At the r2SCAN level, ZrCu₅ (P6/mmm, #191) shows a density of electronic states at ε_F of 0.93 per eV per atom.